Computed values

| Compound | Symmetry | Case | Functional | V/N [Å3/atom] |
|---|---|---|---|---|
| Mg5In | P-62m | +0.75% uniaxial strain along [0001] | LDA | 22 |
| ordered Ga0.75Al0.25P | #156 | - | GFN1-xTB (tight binding) | 22 |